Calculated properties

An ordered monolayer of the aminosilane C14H16F17NSi (O-H* + R-SiMe2(NMe2) → O-SiMe2R* + HNMe2, R = 1H,1H,2H,2H-perfluorodecyl) on hydroxylated wurtzite ZnO(0001), with 5.6 bridging OH per nm² (2.77 molecules per square nanometre, with 1 in the computational cell) was studied in rev-vdW-DF2 (remark: not checked against measurements; the polar slab has an unscreened field), where its average reaction energy per adsorbate (uncoated surface and gas as reference, negative = favourable) equals -1.51 eV and its energy change per unit area on reaction of the gas with the uncoated surface (negative if energy is released) equals -4.2 eV/nm². An ordered monolayer of the phosphonic acid C12H24F3O3P (R-PO(OH)2 → RPO3H* + H*, R = 12,12,12-trifluorododecyl, H* on a surface anion) on bare (101) surface of anatase TiO₂ (2.58 molecules per square nanometre, with 1 in the computational cell) was studied in r²SCAN+rVV10 on rev-vdW-DF2 geometries (remark: not checked against measurements), where its average reaction energy per adsorbate (uncoated surface and gas as reference, negative = favourable) equals -3.48 eV. An ordered monolayer of the phosphonic acid C2H7O3P (R-PO(OH)2 → RPO3H* + ½ H2, R = ethyl) on clean Al(111) (4.84 molecules per square nanometre, with 1 in the computational cell) was studied in optB88-vdW on rev-vdW-DF2 geometries (remark: not checked against measurements; a thicker slab binds a little more weakly), where its average reaction energy per adsorbate (uncoated surface and gas as reference, negative = favourable) equals -2.75 eV. Within rev-vdW-DF2, an ordered monolayer of the thiol C6H6S (R-SH → RS* + H*, R = phenyl, H* on a surface anion) on bare rutile GeO₂(110) (2.8 molecules per square nanometre, with 1 in the computational cell) (remark: not checked against measurements; sensitive to the slab's thickness) is found to have an average reaction energy per adsorbate (uncoated surface and gas as reference, negative = favourable) of -1.73 eV and an energy change per unit area on reaction of the gas with the uncoated surface (negative if energy is released) of -4.9 eV/nm².